| compound | system | theory | remark | result |
|---|---|---|---|---|
| ruthenium deposition on Ru(0001) via successive CpRuMe(CO)2 and O2 thermal ALD half-cycles | doses: 10 Pa for 2 s then 100 Pa for 10 s, with 5 s purges | a mean-field microkinetic model on RPBE//rev-vdW-DF2 (worse than guessing on published processes) | this model missed its lab check; the model has no sink for the precursor's carbon, so any that stays limits growth | lowest temperature of the ALD window (scanned from 50 to 400 °C) 275 °C |
| thermal ALD of Rh on Rh(111) using CpRh(C2H4)2 followed by H2 | doses: 10 Pa for 2 s then 100 Pa for 10 s, with 5 s purges | a mean-field microkinetic model on optB88-vdW//rev-vdW-DF2 (worse than guessing on published processes) | this model missed its lab check; the model has no sink for the precursor's carbon, so any that stays limits growth | lowest temperature of the ALD window (scanned from 50 to 400 °C) 325 °C |
| thermal ALD cycle Ir(acac)(CO)2 / purge / O2 / purge for Ir on Ir(111) | doses: 10 Pa for 2 s then 100 Pa for 10 s, with 5 s purges, acac: acetylacetonate | a mean-field microkinetic model on r2SCAN+rVV10//rev-vdW-DF2 (worse than guessing on published processes) | this model missed its lab check; the model has no sink for the precursor's carbon, so any that stays limits growth | lowest temperature of the ALD window (scanned from 50 to 400 °C) 250 °C |
| Mo thermal ALD process MoBr4/HI/H2 on Mo(110) | doses: 10 Pa for 2 s then 100 Pa for 10 s then 100 Pa for 10 s, with 5 s purges | a mean-field microkinetic model on rev-vdW-DF2 (worse than guessing on published processes) | this model missed its lab check; the precursor may go on decomposing, so the real window may end far lower; by-products leave only because the model's crowding weakens their binding | lowest temperature of the ALD window (scanned from 50 to 400 °C) 375 °C; highest temperature of the ALD window (scanned from 50 to 400 °C) 400 °C |